bare Si(100), with buckled dimers (p(2×2)), reaction MoO2Cl2 → MoO2Cl* + Cl* (dissociative adsorption), 1.18 nm² cell
functional: r²SCAN+rVV10
remark: a more strongly bound state lies off this path; an electron probably moves on adsorption; the surface has already gained unpaired spins
zero-point correction to E_ads before reaction: 0.03 eV